Al/Ta co-substituted rutile TiO2 (1 Al and 1 Ta per 8 f.u., each replacing one Ti), lowest arrangement found, (110) film clamped to the lattice of RuO2, space group Cm, the ideal rutile cell's axes a ≤ b, single domain at 0 K and fixed strain; GGA-PBEsol (remark: the same calculation in r2SCAN+rVV10 missed its lab check; for one orientation of the dopants; the cell is polar, so this may be a frozen ferroelectric's response; undoped rutile TiO2 comes out much too soft); min. principal dielectric constant (static): 84.1; second-largest principal static dielectric constant: 94.8; max. principal static k-value: 165